Simulation summary

With rev-vdW-DF2, we obtain for Mo(OH) on the (110) surface of molybdenum a net Bader charge of the adsorbate of -0.30 e, a change in work function due to adsorption of one adsorbate per 1.12 nm² of -0.38 eV and a highest unscaled harmonic adsorbate frequency ω_max of 3630 cm^-1.
With rev-vdW-DF2, we obtain for CH3C(C)C(C)CH3 on the (0001) surface of ruthenium a net Bader charge of the adsorbate of -0.92 e, a change in work function due to adsorption of one adsorbate per 1.02 nm² of -0.65 eV and a highest unscaled harmonic adsorbate frequency ω_max of 3026 cm^-1.